DFT results

Within PBEsol, PdNiCuIn (I-4m2, No. 119) is found to have a Debye temperature derived from elastic moduli of 315.2 K.
Ru2GaGe (Fm-3m, No. 225) was studied in revTPSS, where its atomic volume equals 13.4 Å^3/atom.
Within PBEsol, MgPd3Ni2 (P-3m1, No. 164) is found to have a C44 of 33.71 GPa and a largest local spin magnetic moment μ_spin of 0.546 Bohr magnetons.
Within PBEsol, Mg6S2Te3Se (P1, No. 1) (remark: without LO-TO splitting) is found to have a highest optical phonon frequency at Γ of 326 cm-1.